With WC, we obtain for neutral antisite Li on the Ti sublattice (Li_Ti) in 3R-LiTiS₂ [R3̄m] (supercell size: 52 atoms) a near-Fermi-level density of states (DOS, window half-width ≈ 0.4 eV) of 0.454 states/eV per atom.

With BEEF-vdW, we obtain for Au₃Ag₃Ga [P6₃/m] a near-Fermi-level density of states (DOS, window half-width ≈ 0.4 eV) of 0.295 states/eV per atom.

Calculations on Te substituting for Se (site 1 of 3) in TaW3S2Se6 [Pmm2] (1 in 12) with r²SCAN+rVV10 yield a near-Fermi-level density of states (DOS, window half-width ≈ 0.4 eV) of 0.321 states/eV per atom.

Calculations on Br replacing S (Br_S) in WSTe [F4̄3m] (1/16 substitution) with r²SCAN+D3(BJ)-ATM (remark: doubtful: the cells may differ in a second way, such as a distortion that only some of them made, so their differences needn't come from the stated change) yield a near-Fermi-level density of states (DOS, window half-width ≈ 0.4 eV) of 0.607 states/eV per atom.

With HSE12s, we obtain for In replacing Al (In_Al) (site 3 of 3) in Co₅NiAl₆ [P2/m] (1/18 substitution) a near-Fermi-level density of states (DOS, window half-width ≈ 0.4 eV) of 0.253 states/eV per atom.

Calculations on Hf2TiNbSi8 [Pm] with HSEsol yield a near-Fermi-level density of states (DOS, window half-width ≈ 0.4 eV) of 0.270 states/eV per atom.

With PBEsol, we obtain for Si replacing Al (Si_Al) (site 1 of 3) in Ga₃Al₃P₅Sb [P3m1] (1/9 substitution) a near-Fermi-level density of states (DOS, window half-width ≈ 0.4 eV) of 0.169 states/eV per atom.

With optB88-vdW, we obtain for Ir substituting for Pt in Y4PtAl3 [Pmm2] (1 in 4) a near-Fermi-level density of states (DOS, window half-width ≈ 0.4 eV) of 0.877 states/eV per atom.

With PBEsol, we obtain for SnGe₁₃ [P1] a near-Fermi-level density of states (DOS, window half-width ≈ 0.4 eV) of 0.053 states/eV per atom.

Calculations on Co replacing Ni (Co_Ni) in Ru₃NiAl₄ [Pmmm] (1/4 substitution) with PBEsol yield a near-Fermi-level density of states (DOS, window half-width ≈ 0.4 eV) of 0.631 states/eV per atom.

With r²SCAN, we obtain for Fe substituting for Ni (5-fold site) in Sr2MnNi3Ge4 [C222] (1 in 9) a near-Fermi-level density of states (DOS, window half-width ≈ 0.4 eV) of 0.563 states/eV per atom, a spin polarization ratio near the Fermi energy of 0.17 %, a net magnetic moment of the simulation cell (spin only) of 12.71 μB and a largest atomic spin magnetic moment of 3.760 μB.

With HSE06, we obtain for As replacing Si (As_Si) (next to 4 Ir and 1 Si) in La₂Ir₃RhSi₄ [C222] (1/12 substitution) a near-Fermi-level density of states (DOS, window half-width ≈ 0.4 eV) of 0.264 states/eV per atom.

Calculations on Co replacing Cu (Co_Cu) in YCuBC [P4/nmm] (1/8 substitution) with HSE06 (remark: doubtful: a missing or small moment may come from starting with too little spin, or none) yield a near-Fermi-level density of states (DOS, window half-width ≈ 0.4 eV) of 0.180 states/eV per atom.

Calculations on As replacing Se (As_Se) (site 1 of 2) in Pt₃S₂Se₂Te₂ [P3m1] (1/8 substitution) with rev-vdW-DF2 yield a near-Fermi-level density of states (DOS, window half-width ≈ 0.4 eV) of 0.316 states/eV per atom.

With BEEF-vdW, we obtain for HfCo₃Al₂ [P3̄m1] a near-Fermi-level density of states (DOS, window half-width ≈ 0.4 eV) of 0.507 states/eV per atom, a spin polarization ratio near the Fermi energy of 35.36 % and a largest atomic spin magnetic moment of 0.583 μB.

Calculations on BaNiSn [P2₁3] with HSE06 yield a near-Fermi-level density of states (DOS, window half-width ≈ 0.4 eV) of 0.281 states/eV per atom.